| crystal | symmetry | method | result |
|---|---|---|---|
| half-Heusler HfRhSb | #216 | r2SCAN meta-GGA | ratio of bulk to shear moduli (K/G) 2.19; longitudinal wave speed cL 4.79 km s⁻¹; transverse sound velocity 2.55 km s⁻¹; average sound velocity 2.85 km s⁻¹; T_Debye 310 K; κL,min 0.73 W/m-K |
| C₁₅H₁₆N₅O₃ | #2 | r2SCAN+rVV10 | shortest H–O distance 0.98 Å; shortest C–H distance 1.08 Å; shortest C–O distance 1.22 Å; shortest C–N distance 1.33 Å; dNN(N–N) 1.35 Å |
| C₁₀H₁₂Co₂N₂O₁₀ | #14 | r2SCAN+rVV10 | formation enthalpy -0.68 eV/atom |
| MoO₉P₃ | #9 | r2SCAN+U | volume magnetization μ0M 0.20 T |